| compound | system | functional | remark | result |
|---|---|---|---|---|
| the gas-phase reaction [InCl2Br]2 → 2 InCl2Br | - | r2SCAN-D4//PBE0-D3(BJ) | - | dissociation enthalpy at 298 K 124.4 kJ/mol |
| C54-TiSi2(001)/F (6.8 nm⁻²)/C54-TiSi2(001) junction | layers listed bottom to top, close-packed rows aligned, a < b < c setting | PBEsol | the same calculation in r2SCAN missed its lab check; an idealized interface; the parted faces rebuild; a lower structure may exist | W_sep at the weakest cut 1.24 J/m² |
| a single Ir adatom on Ir(111) with Ru in a quarter of its top layer | - | r2SCAN+rVV10 | not checked against measurements; the added element's arrangement is assumed | Ea for hopping along the fast-diffusion direction 0.383 eV |
| TaF2Cl2 → TaF2Cl + Cl (gas phase) | - | PBE0-D3(BJ)//ωB97X-D3(BJ) | not checked against measurements | 0 K bond dissociation energy 4.32 eV |